DFT results

LDA gives the neutral point defect V_Cs in CsKTeCl6 [No. 216] (supercell of 36 atoms) a maximum spin magnetic moment on a single atom of 0.040 μ_B.
PBEsol predicts that CoGe [Pm-3m] has a maximum spin magnetic moment on a single atom of 0.699 μ_B.
PBEsol predicts that PdNi [No. 166] (remark: doubtful: the k-mesh, or the interpolation on it, may be too coarse) has a maximum spin magnetic moment on a single atom of 0.807 μ_B.
AM05+U predicts that Li8SbAsV2O12 [No. 5] (remark: not the ground state) has a maximum spin magnetic moment on a single atom of 1.891 μ_B.
r²SCAN+rVV10 predicts that a neutral S-on-Pb antisite in galena (PbS) [Fm-3m] (32-atom cell) has a maximum spin magnetic moment on a single atom of 0.589 μ_B.
BLYP gives a 2D form of MnPS3 (remark: not the ground state) a maximum spin magnetic moment on a single atom of 4.003 μ_B.
LDA+U gives a 2D form of V2Cl3Br3 a maximum spin magnetic moment on a single atom of 2.034 μ_B.
PBEsol gives the point defect F_O (site 1 of 10) in Ta3VO10 [No. 6] (10% F doping) (remark: doubtful) a maximum spin magnetic moment on a single atom of 0.570 μ_B.